the aqueous equilibrium [Cu(H2O)6]²⁺ + C3H5NO2S²⁻ ⇌ [Cu(C3H5NO2S)(H2O)3] + 3 H2O, ligand, in any protonation state: L-cysteinate | ωB97M-V/C-PCM//B3LYP-D4 with no outer waters (remark: the same calculation in ωB97M-V/SMD missed its lab check) | log₁₀ K_bind (25 °C): 35.9
hydroxylated (001) surface of anatase TiO2 with 4.7 terminal OH groups per nm², O atom (in C9H21O6Ti; bonded to C and Ti; accepting an H bond from O; one of 3 alike) of the adsorbed product of the step O-Ti(OiPr)3* + O3 → O-Ti(OiPr)2(OCMe2-OOOH)* (earlier: Ti(OiPr)4 binds at O-H and loses OiPr as iPrOH), adsorbed at a surface density of 0.78 × 10¹⁴ per cm² | r2SCAN+rVV10 (remark: the real surface's full reconstruction is left out; the product may have lower forms) | O–C bond length: 1.44 Å | O–Ti bond length: 1.89 Å | acceptor···H separation in the H bond accepted from O–H: 1.57 Å | height above the topmost non-hydrogen atom of the adsorbate-free surface: 1.5 Å
loss of one H atom from adsorbed CCHC(C)O to the Mo(321) surface, leaving CCC(C)O* and H* | harmonic transition-state theory on rev-vdW-DF2 (remark: this method missed its lab check on barriers) | log10(k_f/s⁻¹) at 200 °C: 4.9 | log10(k_f/s⁻¹) at 300 °C: 6.4 | log10(k_f/s⁻¹) at 400 °C: 7.4 | log10 of the reverse rate coefficient in s⁻¹ per surface site at 300 °C, for unit coverages of the reacting species: 5.4
ZrB2 [P6/mmm], AlB2-type structure, in shear on (11-22) along [11-2-3], other stresses relaxed | r2SCAN meta-GGA (remark: past the first instability in r2SCAN) | ε_⊥ (normal to the slip plane) at shear strain γ = 21%: 0.2 % | ε_⊥ (normal to the slip plane) at shear strain γ = 24.5%: 0.5 % | ε_⊥ (normal to the slip plane) at shear strain γ = 28%: 0.9 % | ε_⊥ (normal to the slip plane) at shear strain γ = 31.5%: 1.6 % | ε_⊥ (normal to the slip plane) at shear strain γ = 35%: 2.5 % | ε_⊥ (normal to the slip plane) at shear strain γ = 38.5%: 3.5 %
freestanding 1T-SnS2 monolayer with one Li adatom | r2SCAN+rVV10 (remark: depends on the cell's size; such values missed their lab check) | (0/-1) acceptor level above the valence band: 2.20 eV | (0/-1) acceptor level below the conduction band: -0.25 eV | ε(0/-1) vs. vacuum: -4.91 eV
the gas-phase reaction Ru(C2H5)Cp(CO)2 + HOSiH2OSiH2OH → Ru(OSiH2OSiH2OH)Cp(CO)2 + C2H6, second reactant: a molecular model of a pair of neighbouring silanols; surface modeled: silica | PW6B95-D3(BJ)//ωB97X-D3(BJ) (remark: not checked against measurements; a proton relay through the neighboring OH wasn't searched, and can be far lower; a lower saddle may exist) | 298 K enthalpy of the transition structure for elementary step 2 of 2 on the singlet PES relative to infinitely separated reactants: 124.2 kJ mol⁻¹
vacancy of Mo in free-standing monolayer MoS2 (2H) under 2% biaxial compression | r2SCAN+rVV10 (remark: not checked against measurements) | neutral-state formation energy with body-centred cubic molybdenum as the reference phase: 7.55 eV | energy of formation when neutral, molybdenum-rich environment: 7.55 eV | energy of formation when neutral, sulfur-rich environment: 4.82 eV
pristine Co(0001), reaction MoCl5 → MoCl5* (between the inhibitors) at a full inhibitor layer of acetic acid (bound by AcOH → C2H3O2* + ½ H2; 6.8 per nm²), less one molecule per cell,, A = 1.47 nm², P = 10 Pa | transition-state theory on rev-vdW-DF2//r2SCAN+rVV10 (remark: not checked against measurements; from a constrained structure, not a true saddle; other bonds change too; the adsorbed precursor is ionized, so this holds only at about one per cell; the inhibitors move aside, over an unknown barrier; the product can fall back, so it assumes a further step that takes 1 s; the top may be a constrained point on the way into the layer; with estimated vibrations) | log10 of the net rate per site in s⁻¹ at 250 °C, for this reaction in the absence of competing ones: 4.1 | log10 of the net rate per site in s⁻¹ at 400 °C, for this reaction in the absence of competing ones: 1.5 | log10 of the net rate per site in s⁻¹ at 550 °C, for this reaction in the absence of competing ones: -1.3
polar orthorhombic (Pca21) ZrO2 with Y on 6.25% of the cation sites and compensating vacancies on 1.56% of the O sites, with the dopants filling adjacent cation planes in turn, normal to the polar phase's b axis, stress-free, Zr30Y2O63 cell | r2SCAN meta-GGA | direction-averaged clamped-strain static permittivity: 26.6 | average high-frequency dielectric constant ε_∞: 4.94 | ε_aa(0) at fixed strain, a being the long axis: 21.8 | static dielectric constant along b at fixed strain: 27.7 | ε_33^S (static, polar axis c): 30.4
Co–Ba pair (neutral atoms, isolated), lowest-energy electronic state found | scalar-relativistic r2SCAN | energy difference ΔE between the second-lowest and lowest electronic configurations found at a separation of 2 Å: 0.11 eV | energy difference ΔE between the second-lowest and lowest electronic configurations found at a separation of 2.2 Å: 0.91 eV
bcc Mo(110) / 7.5 F atoms per nm² / CsCl-type NiAl(110) junction, stacking from bottom to top, 9:6 coincidence cell, strain ≤ 2.5%, close-packed rows rotated by 16° from one crystal to the next | r2SCAN + Landauer transport (remark: this method missed its lab check on sharp joins of pure metals; an idealized interface; a lower structure may exist) | resistance-area product: 2.40 fΩ m² | average probability that an electron coming from the lower Mo is reflected: 72.9 % | average reflection probability of electrons arriving from the overlying NiAl: 71.5 % | Landauer conductance divided by cross-sectional area: 0.3014 ×10¹⁵ S/m²
CaMgSi2O6 (amorphous), reaction Mg-O + H2O → Mg-OH + H-O of one molecule with one Mg-O bond, at one 2.01 Å bond picked as typical, with the attacked Mg bonded to 6 O, and the leaving O to 1 Si, 2 Mg and 1 Ca at angles of 100°, 110° and 126° to the bond | PBE0-D3(BJ) on r2SCAN+rVV10 geometries (remark: barely checked against measurements; a learned potential made the glass; other bonds change too; probably about 0.2 eV too low, to judge by coupled cluster on molecules; the search is unsure in glasses with a metal; includes the molecule's move from another atom, where it may react more easily; the attacked bond doesn't fully break) | ΔE‡ relative to the molecule's lowest minimum beside the bond: 0.98 eV
gas-phase ion-pair formation e⁻ + Ti(OMe)4(OH2) → Ti(OMe)4⁻ + H2O⁺ + e⁻ | ωB97M-V//ωB97X-D3(BJ) (remark: not checked against measurements) | thermochemical onset at 0 K: 12.32 eV
bare Mo(110) versus amorphous SiO2 with 4.1 OH per nm², initial uptake of Mo(C6H6)2 after the inhibitor bis(dimethylamino)dimethylsilane (100 Pa; a layer with a one-molecule gap in each cell wherever it stays), precursor at 10 Pa | transition-state theory on r2SCAN+rVV10 (no better than guessing on published processes) (remark: this method missed its lab check on sticking probabilities; first steps on ideal surfaces, not a film's selectivity; one patch of a glass that a learned potential made; the limits are for a further step that takes 1 s or no time; the slab has a lower form; this approach missed its lab check on selectivity; uptake on Mo(110) may be too high; uptake on SiO2 is rough) | lower limit of log10 of the uptake-rate ratio Mo(110)/SiO2 at 350 °C: 14.8 | upper limit of log10(R_Mo(110)/R_SiO2) for uptake at 350 °C: 16.0
L12 Al3Lu [Pm-3m] | r2SCAN with spin–orbit coupling + Boltzmann transport (remark: the same calculation in r2SCAN missed its lab check) | intrinsic (phonon-limited) resistivity ρ at 295 K: 6.94 uOhm cm | intrinsic (phonon-limited) resistivity ρ at 373 K: 9.12 uOhm cm | intrinsic (phonon-limited) resistivity ρ at 673 K: 17.3 uOhm cm
tetragonal Hf0.5Zr0.5O2:Sc,Ta (P42/nmc, 3.12% Sc and 3.12% Ta relative to all cations), stress-free, Hf15Zr15ScTaO64 SQS supercell, one configuration | r2SCAN+rVV10 (remark: not checked against measurements) | pseudocubic lattice parameter, shortest axis: 5.059 Å | b_pc (a_pc ≤ b_pc ≤ c_pc): 5.060 Å | longest pseudocubic lattice constant: 5.188 Å